Computed values

Calculations on the Mössbauer hyperfine parameters of 197Au in CuAuZn$_{4}$ [C2/m] with DFT-r2SCAN yield a QS(Au) of -0.35 mm/s, an electric field gradient V$_{zz}$ at Au of -3.05 ×10²¹ V/m² and a (V$_{xx}$ − V$_{yy}$)/V$_{zz}$ at the Au site of 0.67. Calculations on the 197Au Mössbauer spectrum of NiAu2Sn2 [I41/amd] with DFT-r2SCAN yield a QS(Au) of 0.71 mm/s, an electric field gradient V$_{zz}$ at Au of 6.06 ×10²¹ V/m² and a (V$_{xx}$ − V$_{yy}$)/V$_{zz}$ at the Au site of 0.81. With DFT-r2SCAN, we obtain for the Mössbauer hyperfine parameters of 197Au in Hf$_{4}$AuZn [P4/mmm] a QS(Au) of -2.42 mm/s, an electric field gradient V$_{zz}$ at Au of -22.8 ×10²¹ V/m² and a (V$_{xx}$ − V$_{yy}$)/V$_{zz}$ at the Au site of 0.00. With DFT-r2SCAN, we obtain for the Mössbauer hyperfine parameters of 193Ir in LiPaIr [P4/nmm] a QS(Ir) of -8.16 mm/s, an electric field gradient V$_{zz}$ at Ir of -52.9 ×10²¹ V/m² and a (V$_{xx}$ − V$_{yy}$)/V$_{zz}$ at the Ir site of 0.00. Calculations on the Mössbauer hyperfine parameters of 193Ir in Zr$_{6}$Ru$_{5}$Ir [Immm] with DFT-r2SCAN yield a QS(Ir) of 0.26 mm/s, an electric field gradient V$_{zz}$ at Ir of 1.66 ×10²¹ V/m² and a (V$_{xx}$ − V$_{yy}$)/V$_{zz}$ at the Ir site of 0.20. Calculations on the 193Ir Mössbauer spectrum of RhIrZn6 [Pmm2] with DFT-r2SCAN yield a QS(Ir) of -0.81 mm/s, an electric field gradient V$_{zz}$ at Ir of -5.28 ×10²¹ V/m² and a (V$_{xx}$ − V$_{yy}$)/V$_{zz}$ at the Ir site of 0.07. Calculations on the 193Ir Mössbauer spectrum of InIrO4 [P2/c] with DFT-r2SCAN yield a QS(Ir) of -1.81 mm/s, an electric field gradient V$_{zz}$ at Ir of -10.6 ×10²¹ V/m² and a (V$_{xx}$ − V$_{yy}$)/V$_{zz}$ at the Ir site of 0.82. Calculations on the Mössbauer hyperfine parameters of 193Ir in Mg$_{8}$Ir$_{2}$Au [C2/m] with DFT-r2SCAN yield a QS(Ir) of -1.45 mm/s, an electric field gradient V$_{zz}$ at Ir of -9.03 ×10²¹ V/m² and a (V$_{xx}$ − V$_{yy}$)/V$_{zz}$ at the Ir site of 0.52. With r2SCAN+rVV10, we obtain for the 197Au Mössbauer spectrum of AuPaBr6 [P-1] a QS(Au) of -3.50 mm/s, an electric field gradient V$_{zz}$ at Au of -32.4 ×10²¹ V/m² and a (V$_{xx}$ − V$_{yy}$)/V$_{zz}$ at the Au site of 0.34. Calculations on the Mössbauer hyperfine parameters of 197Au in Sr$_{2}$PtAuIn$_{4}$ [Amm2] with DFT-r2SCAN yield a QS(Au) of 0.88 mm/s, an electric field gradient V$_{zz}$ at Au of 7.35 ×10²¹ V/m² and a (V$_{xx}$ − V$_{yy}$)/V$_{zz}$ at the Au site of 0.92. With DFT-r2SCAN, we obtain for the Mössbauer hyperfine parameters of 193Ir in IrPd$_{2}$Zn$_{3}$Ga$_{3}$ [P-62m] a QS(Ir) of 1.55 mm/s, an electric field gradient V$_{zz}$ at Ir of 10.1 ×10²¹ V/m² and a (V$_{xx}$ − V$_{yy}$)/V$_{zz}$ at the Ir site of 0.00. Calculations on the Mössbauer hyperfine parameters of 193Ir in TiV$_{2}$Ir [P4$_{2}$/mmc] with DFT-r2SCAN yield a QS(Ir) of -1.15 mm/s, an electric field gradient V$_{zz}$ at Ir of -7.47 ×10²¹ V/m² and a (V$_{xx}$ − V$_{yy}$)/V$_{zz}$ at the Ir site of 0.03. With DFT-r2SCAN, we obtain for the Mössbauer hyperfine parameters of 197Au in V$_{2}$AuGa [P4/nmm] a QS(Au) of -0.62 mm/s, an electric field gradient V$_{zz}$ at Au of -5.86 ×10²¹ V/m² and a (V$_{xx}$ − V$_{yy}$)/V$_{zz}$ at the Au site of 0.00. Calculations on the Mössbauer hyperfine parameters of 197Au in Mg$_{3}$Au$_{2}$Al$_{7}$ [R-3m] with DFT-r2SCAN yield a QS(Au) of -1.91 mm/s, an electric field gradient V$_{zz}$ at Au of -18.0 ×10²¹ V/m² and a (V$_{xx}$ − V$_{yy}$)/V$_{zz}$ at the Au site of 0.00. Calculations on the Mössbauer hyperfine parameters of 197Au in Ba$_{2}$Ag$_{2}$Au$_{4}$Al [I4/mmm] with DFT-r2SCAN yield a QS(Au) of -2.66 mm/s, an electric field gradient V$_{zz}$ at Au of -24.9 ×10²¹ V/m² and a (V$_{xx}$ − V$_{yy}$)/V$_{zz}$ at the Au site of 0.21. With DFT-r2SCAN, we obtain for the Mössbauer hyperfine parameters of 197Au in Ag$_{4}$AuGa [Amm2] a QS(Au) of -0.47 mm/s, an electric field gradient V$_{zz}$ at Au of -4.42 ×10²¹ V/m² and a (V$_{xx}$ − V$_{yy}$)/V$_{zz}$ at the Au site of 0.16. With DFT-r2SCAN, we obtain for the Mössbauer hyperfine parameters of 193Ir in NbNi$_{2}$Ir [P4/mmm] a QS(Ir) of -1.67 mm/s, an electric field gradient V$_{zz}$ at Ir of -10.9 ×10²¹ V/m² and a (V$_{xx}$ − V$_{yy}$)/V$_{zz}$ at the Ir site of 0.00. Calculations on the Mössbauer hyperfine parameters of 197Au in PdPt$_{2}$AuO$_{6}$ [Cmmm] with DFT-r2SCAN yield a QS(Au) of -2.99 mm/s, an electric field gradient V$_{zz}$ at Au of -25.9 ×10²¹ V/m² and a (V$_{xx}$ − V$_{yy}$)/V$_{zz}$ at the Au site of 0.75. With DFT-r2SCAN, we obtain for the 197Au Mössbauer spectrum of Cu2Ag2AuZn2 [C2/m] a QS(Au) of 1.00 mm/s, an electric field gradient V$_{zz}$ at Au of 8.45 ×10²¹ V/m² and a (V$_{xx}$ − V$_{yy}$)/V$_{zz}$ at the Au site of 0.84. Calculations on the 193Ir Mössbauer spectrum of Sr6AlIr2O12 [C2/m] with DFT-r2SCAN yield a QS(Ir) of -0.28 mm/s, an electric field gradient V$_{zz}$ at Ir of -1.59 ×10²¹ V/m² and a (V$_{xx}$ − V$_{yy}$)/V$_{zz}$ at the Ir site of 0.88. Calculations on the Mössbauer hyperfine parameters of 197Au in Fr$_{3}$AuSn$_{4}$ [Pmmn] with DFT-r2SCAN yield a QS(Au) of -4.33 mm/s, an electric field gradient V$_{zz}$ at Au of -40.8 ×10²¹ V/m² and a (V$_{xx}$ − V$_{yy}$)/V$_{zz}$ at the Au site of 0.10. Calculations on the 197Au Mössbauer spectrum of Pd7AuSe2 [I4/mmm] with DFT-r2SCAN yield a QS(Au) of 0.09 mm/s, an electric field gradient V$_{zz}$ at Au of 0.87 ×10²¹ V/m² and a (V$_{xx}$ − V$_{yy}$)/V$_{zz}$ at the Au site of 0.00. With DFT-r2SCAN, we obtain for the Mössbauer hyperfine parameters of 197Au in Pd$_{4}$AuAs [C2/m] a QS(Au) of 1.29 mm/s, an electric field gradient V$_{zz}$ at Au of 11.0 ×10²¹ V/m² and a (V$_{xx}$ − V$_{yy}$)/V$_{zz}$ at the Au site of 0.79. With DFT-r2SCAN, we obtain for the Mössbauer hyperfine parameters of 197Au in CaMgAuIn [Cmc2$_{1}$] a QS(Au) of 2.26 mm/s, an electric field gradient V$_{zz}$ at Au of 21.3 ×10²¹ V/m² and a (V$_{xx}$ − V$_{yy}$)/V$_{zz}$ at the Au site of 0.02. Calculations on the 197Au Mössbauer spectrum of AuSe6Br2 [P-1] with r2SCAN+rVV10 yield a QS(Au) of 1.82 mm/s, an electric field gradient V$_{zz}$ at Au of 15.7 ×10²¹ V/m² and a (V$_{xx}$ − V$_{yy}$)/V$_{zz}$ at the Au site of 0.76. Calculations on the Mössbauer hyperfine parameters of 197Au in Ba$_{5}$AuIn$_{4}$ [P4/mmm] with DFT-r2SCAN yield a QS(Au) of -0.93 mm/s, an electric field gradient V$_{zz}$ at Au of -8.77 ×10²¹ V/m² and a (V$_{xx}$ − V$_{yy}$)/V$_{zz}$ at the Au site of 0.00. Calculations on the 197Au Mössbauer spectrum of AgAuZn4 [C2/m] with DFT-r2SCAN yield a QS(Au) of 0.97 mm/s, an electric field gradient V$_{zz}$ at Au of 8.98 ×10²¹ V/m² and a (V$_{xx}$ − V$_{yy}$)/V$_{zz}$ at the Au site of 0.30. With DFT-r2SCAN, we obtain for the Mössbauer hyperfine parameters of 197Au in Y$_{2}$IrAuIn$_{4}$ [Amm2] a QS(Au) of 1.52 mm/s, an electric field gradient V$_{zz}$ at Au of 13.7 ×10²¹ V/m² and a (V$_{xx}$ − V$_{yy}$)/V$_{zz}$ at the Au site of 0.54. Calculations on the Mössbauer hyperfine parameters of 193Ir in BaCoIrO$_{6}$ [P312] with DFT-r2SCAN yield a QS(Ir) of -6.17 mm/s, an electric field gradient V$_{zz}$ at Ir of -40.0 ×10²¹ V/m² and a (V$_{xx}$ − V$_{yy}$)/V$_{zz}$ at the Ir site of 0.06. With DFT-r2SCAN, we obtain for the Mössbauer hyperfine parameters of 197Au in Nb$_{2}$RhAu [P4/mmm] a QS(Au) of -2.45 mm/s, an electric field gradient V$_{zz}$ at Au of -23.1 ×10²¹ V/m² and a (V$_{xx}$ − V$_{yy}$)/V$_{zz}$ at the Au site of 0.00. Calculations on the Mössbauer hyperfine parameters of 197Au in La$_{2}$AuGa$_{3}$Al$_{4}$ [P-4m2] with DFT-r2SCAN yield a QS(Au) of -2.25 mm/s, an electric field gradient V$_{zz}$ at Au of -21.2 ×10²¹ V/m² and a (V$_{xx}$ − V$_{yy}$)/V$_{zz}$ at the Au site of 0.00. With DFT-r2SCAN, we obtain for the Mössbauer hyperfine parameters of 193Ir in Y$_{3}$Zr$_{3}$IrTe$_{2}$ [P-62m] a QS(Ir) of 3.85 mm/s, an electric field gradient V$_{zz}$ at Ir of 24.9 ×10²¹ V/m² and a (V$_{xx}$ − V$_{yy}$)/V$_{zz}$ at the Ir site of 0.00.